Computed values

Formula; Symmetry; Theory; Result
Rb2Sn2O3; R-3m; DFT (r2SCAN); "zz component of the Sn electric-field-gradient tensor in its principal axis system -20.9 ×10²¹ V/m²; EFG asymmetry (Sn) 0.00; zz component of the O electric-field-gradient tensor in its principal axis system 9.52 ×10²¹ V/m²; EFG asymmetry (O) 0.09; absolute value of the nuclear quadrupole coupling constant of oxygen 5.89 MHz; highest NQR transition frequency for O 1.77 MHz"
Zr3RhIrAuZn3; P-6, hexagonal; DFT (r2SCAN); "zz component of the Zn electric-field-gradient tensor in its principal axis system 3.12 ×10²¹ V/m²; EFG asymmetry (Zn) 0.73; absolute value of the nuclear quadrupole coupling constant of zinc 9.20 MHz; highest NQR transition frequency for Zn 2.54 MHz"
La2MgPt4Sb3; P-4m2, tetragonal; DFT (r2SCAN); "zz component of the La electric-field-gradient tensor in its principal axis system -3.82 ×10²¹ V/m²; EFG asymmetry (La) 0.82; absolute value of the nuclear quadrupole coupling constant of lanthanum 19.0 MHz; highest NQR transition frequency for La 3.79 MHz; zz component of the Mg electric-field-gradient tensor in its principal axis system 0.05 ×10²¹ V/m²; EFG asymmetry (Mg) 0.00"
Ba9Pb3N2; P-3m1, trigonal; DFT (r2SCAN); "zz component of the N electric-field-gradient tensor in its principal axis system 0.08 ×10²¹ V/m²; EFG asymmetry (N) 0.00; absolute value of the nuclear quadrupole coupling constant of nitrogen 0.037 MHz; highest NQR transition frequency for N 0.028 MHz"
Li2CoGeS4; Pc, monoclinic; DFT (r2SCAN); "zz component of the Co electric-field-gradient tensor in its principal axis system -1.52 ×10²¹ V/m²; EFG asymmetry (Co) 0.67; absolute value of the nuclear quadrupole coupling constant of cobalt 15.5 MHz; highest NQR transition frequency for Co 3.16 MHz; zz component of the Ge electric-field-gradient tensor in its principal axis system 0.46 ×10²¹ V/m²; EFG asymmetry (Ge) 0.75"
ZrFeAl2; P21/m, monoclinic; DFT (r2SCAN); "zz component of the Al electric-field-gradient tensor in its principal axis system 1.62 ×10²¹ V/m²; EFG asymmetry (Al) 0.22; absolute value of the nuclear quadrupole coupling constant of aluminum 5.73 MHz; highest NQR transition frequency for Al 1.70 MHz"
YPtCuGe2; I-4m2, tetragonal; DFT (r2SCAN); "zz component of the Y electric-field-gradient tensor in its principal axis system -0.35 ×10²¹ V/m²; EFG asymmetry (Y) 0.00; zz component of the Cu electric-field-gradient tensor in its principal axis system 0.74 ×10²¹ V/m²; EFG asymmetry (Cu) 0.00; absolute value of the nuclear quadrupole coupling constant of copper 3.96 MHz; highest NQR transition frequency for Cu 1.98 MHz"
C2H8CdCl3N; P21/c; r2SCAN+rVV10; "zz component of the N electric-field-gradient tensor in its principal axis system -1.35 ×10²¹ V/m²; EFG asymmetry (N) 1; absolute value of the nuclear quadrupole coupling constant of nitrogen 0.667 MHz; highest NQR transition frequency for N 0.667 MHz; zz component of the Cd electric-field-gradient tensor in its principal axis system 3.47 ×10²¹ V/m²; EFG asymmetry (Cd) 0.61"
Zr6CoGa2H10; P-62c, hexagonal; DFT (r2SCAN); "zz component of the Co electric-field-gradient tensor in its principal axis system 6.46 ×10²¹ V/m²; EFG asymmetry (Co) 0.00; absolute value of the nuclear quadrupole coupling constant of cobalt 65.6 MHz; highest NQR transition frequency for Co 14.1 MHz; zz component of the Ga electric-field-gradient tensor in its principal axis system 5.07 ×10²¹ V/m²; EFG asymmetry (Ga) 0.00"
Cs2LiPO4; Cmc21; DFT (r2SCAN); "zz component of the Li electric-field-gradient tensor in its principal axis system 0.169 ×10²¹ V/m²; EFG asymmetry (Li) 0.51; absolute value of the nuclear quadrupole coupling constant of lithium 0.163 MHz; highest NQR transition frequency for Li 0.085 MHz; zz component of the P electric-field-gradient tensor in its principal axis system 0.59 ×10²¹ V/m²; EFG asymmetry (P) 0.00"
CaLa3Se4; Pm-3m; r2SCAN+rVV10; "zz component of the Ca electric-field-gradient tensor in its principal axis system 0.00 ×10²¹ V/m²; zz component of the La electric-field-gradient tensor in its principal axis system -1.18 ×10²¹ V/m²; EFG asymmetry (La) 0.00; absolute value of the nuclear quadrupole coupling constant of lanthanum 5.90 MHz; highest NQR transition frequency for La 1.26 MHz"
Mo2Al13; P-1, triclinic; DFT (r2SCAN); "zz component of the Mo electric-field-gradient tensor in its principal axis system 4.34 ×10²¹ V/m²; EFG asymmetry (Mo) 0.81; absolute value of the nuclear quadrupole coupling constant of molybdenum 2.31 MHz; highest NQR transition frequency for Mo 0.630 MHz"
Ba2Rh3IrSn4; P-4m2; DFT (r2SCAN); "zz component of the Ba electric-field-gradient tensor in its principal axis system -1.42 ×10²¹ V/m²; EFG asymmetry (Ba) 0.71; absolute value of the nuclear quadrupole coupling constant of barium 8.12 MHz; highest NQR transition frequency for Ba 4.39 MHz"
TiGaAl4; Cmc21; DFT (r2SCAN); "zz component of the Ti electric-field-gradient tensor in its principal axis system 1.05 ×10²¹ V/m²; EFG asymmetry (Ti) 0.99; absolute value of the nuclear quadrupole coupling constant of titanium 6.25 MHz; highest NQR transition frequency for Ti 1.20 MHz; zz component of the Ga electric-field-gradient tensor in its principal axis system 3.33 ×10²¹ V/m²; EFG asymmetry (Ga) 0.82"
brannerite-type ZnV2O6; C2/m, monoclinic; DFT (r2SCAN); "zz component of the Zn electric-field-gradient tensor in its principal axis system -8.19 ×10²¹ V/m²; EFG asymmetry (Zn) 0.49; absolute value of the nuclear quadrupole coupling constant of zinc 24.2 MHz; highest NQR transition frequency for Zn 6.94 MHz; zz component of the V electric-field-gradient tensor in its principal axis system 5.20 ×10²¹ V/m²; EFG asymmetry (V) 0.43"
RbNa2YI6; C2; r2SCAN+rVV10; "zz component of the Rb electric-field-gradient tensor in its principal axis system 1.47 ×10²¹ V/m²; EFG asymmetry (Rb) 0.53; absolute value of the nuclear quadrupole coupling constant of rubidium 4.75 MHz; highest NQR transition frequency for Rb 2.48 MHz; zz component of the Y electric-field-gradient tensor in its principal axis system -1.41 ×10²¹ V/m²; EFG asymmetry (Y) 0.44"